DFT results

Al4Co2Fe in #139, neutral interstitial Xe atom, vs. pure elements, 28 atoms/cell; r2SCAN (remark: doubtful: it includes the strain energy of another functional's geometry); formation energy 8.10 eV
Hg2MgTe6Zn3 in #156, neutral Zn vacancy defect (site 3 of 3), vs. pure elements, 48 atoms/cell; WC (remark: doubtful: it includes the strain energy of another functional's geometry); formation energy 1.91 eV
B2O6SnTi in #148, neutral O vacancy defect, vs. pure elements, 40 atoms/cell; r2SCAN (remark: doubtful); formation energy 5.75 eV
AgBa8Rh3 in #166, neutral Ba self-interstitial, vs. pure elements, 24 atoms/cell; r2SCAN+SOC (remark: doubtful: it includes the strain energy of another functional's geometry); formation energy 0.97 eV
HfTeSe4 in C2/m, neutral Te vacancy, 36-atom cell, from the pure elements; rVV10 (remark: doubtful: the cell, or its vacuum, may be too small for this result); formation energy 1.14 eV
AsIn3PSb in #115, neutral P self-interstitial, vs. pure elements, 24 atoms/cell; PBEsol; formation energy 1.91 eV
ordered InAs0.4Sb0.6 in #12, neutral In self-interstitial, vs. pure elements, 30 atoms/cell; r2SCAN; formation energy 0.44 eV
B5N3P2 in #160, neutral P on the N site (site 1 of 3), vs. pure elements, 40 atoms/cell; r2SCAN; formation energy 1.36 eV
HfZrS2Te2, neutral Hf vacancy in a sheet, 36-atom cell, from the pure elements; PET-OMat-S (machine-learned potential); formation energy 5.34 eV
Ca2Sb3Sr3 in #193, neutral Sb vacancy defect, vs. pure elements, 32 atoms/cell; HSE06 (remark: doubtful: it includes the strain energy of another functional's geometry); formation energy 3.43 eV
Zr6TiBi2 in P31m, neutral Bi vacancy, 27-atom cell, from the pure elements; SCAN+rVV10 (remark: doubtful: it includes the strain energy of another functional's geometry); formation energy 3.73 eV
HfZr2TaN4 in P3m1, neutral Zr vacancy (site 2 of 2), 32-atom cell, from the pure elements; r2SCAN+SOC (remark: doubtful: it includes the strain energy of another functional's geometry); formation energy 3.54 eV